Calculated properties

Calculations on interstitial H paired with Mo substituting for Cu in Cu in Fm$\bar{3}$m, cubic (supercell of 108 sites, pair distance 3.22 Å, 3 shared host neighbours, H with 6 neighbouring Cu) with r2SCAN yield a relaxation volume difference ΔΩ$_{rel}$ (pair minus sum of isolated defects) of 0.2 Å³, a max. displacement of a matrix atom of 0.06 Å, a Bader charge on Mo of 0.54 e, a shortest Mo-Cu interatomic distance of 2.55 Å, a distance of the molybdenum atom from its nominal lattice position of 0.05 Å and a Bader charge on H of -0.26 e.